Calculated properties

crystal & space group & system & theory & remark & E_surf [J/m2] \\
\hline
half-Heusler ZrRhSb(100) surface & - & - & DFT-r2SCAN & - & 1.8 \\
rhombohedral CaHf(BO3)2(10-14) surface & #148 & - & DFT (LDA) & - & 1.0 \\
cubic Zr6Rh7Al16(331) surface & #225 & - & DFT-r2SCAN & - & 2.0 \\
Ru2B3 & P63/mmc & (20-21) surface & DFT-r2SCAN & - & 2.8 \\
tetragonal Al2SiTe(101) surface & #122 & - & r²SCAN+rVV10 & may be polar & 0.9 \\
monoclinic Zr3Ga3Al(001) surface & #12 & - & DFT-r2SCAN & - & 1.6 \\
CaFe2O4 & Pnma & (111) surface & r²SCAN+U+rVV10 & - & 1.6 \\
monoclinic ZnZrNb2O8(11-1) surface & #3 & - & DFT-r2SCAN & - & 0.9 \\
Ta4SiTe4 & Pbam & (010) surface & r²SCAN+rVV10 & - & 0.1 \\
Sr2MgWO6 & I4/m & (112) surface & DFT-r2SCAN & perhaps lowered by a distortion & 1.2 \\
cubic Ti3SnO(211) surface & #221 & - & DFT-r2SCAN & - & 1.4 \\
Sb2TeS5 & Pmmn & (101) surface & r²SCAN+rVV10 & - & 0.2 \\